Computed values

formula	symmetry	system	method	result
BaEu₂NiO₅	Immm	lanthanum atom occupying a barium lattice site (LaBa), 1 out of 4	DFT-PBEsol	density of states within about 0.4 eV of the Fermi level 1.587 states/eV per atom; spin polarisation near the Fermi level 91.08 %; largest spin moment on one atom 6.258 μB
Mg₂Sc₃Hf	P4/mmm	copper atom occupying a magnesium lattice site (CuMg), 1 out of 8	DFT-r2SCAN	density of states within about 0.4 eV of the Fermi level 0.982 states/eV per atom
Nb₄InC₂O	P6̄m2	neutral indium vacancy (VIn), 32-atom supercell	DFT-PBEsol	density of states within about 0.4 eV of the Fermi level 0.424 states/eV per atom
SrMg₂SnSi	I4mm	-	AM05	density of states within about 0.4 eV of the Fermi level 0.370 states/eV per atom
La₂Pd₃AuAs₄	P4̄m2	neutral lanthanum vacancy (VLa), 30-atom supercell	DFT-r2SCAN	density of states within about 0.4 eV of the Fermi level 0.378 states/eV per atom
Ti₄Ir₃	P1̄	neutral titanium vacancy (VTi) (site 5 of 5), 28-atom supercell	DFT-r2SCAN	density of states within about 0.4 eV of the Fermi level 0.795 states/eV per atom
Y₇Pd₂Se₂	Imm2	-	optB88-vdW	density of states within about 0.4 eV of the Fermi level 0.942 states/eV per atom
Mg₅YPt	Cmcm	copper atom occupying a platinum lattice site (CuPt), 1 out of 6	HSEsol	density of states within about 0.4 eV of the Fermi level 0.403 states/eV per atom